{"formula": "La,H-codoped polar orthorhombic ZrO2 (Pca2₁) with La on 6.25% of cation sites and H on 3.12% of anion sites", "case": "fully relaxed Zr30La2O62H2 supercell, one special quasi-random structure", "xc": "r2SCAN+rVV10", "remark": "not checked against measurements", "lattice constant a [Å]": 5.295, "lattice constant b [Å]": 5.090, "lattice constant c [Å]": 5.121}
{"formula": "Si-for-Al substitution at the (101)[010] symmetric tilt grain boundary in the θ phase CuAl2", "case": "one solute per 0.92 nm² of boundary area", "xc": "RPBE", "remark": "not checked against measurements; a lower structure of the clean boundary exists", "segregation energy from a substitutional site in bulk CuAl2 (negative if bound) (most stable site) [eV]": -0.03}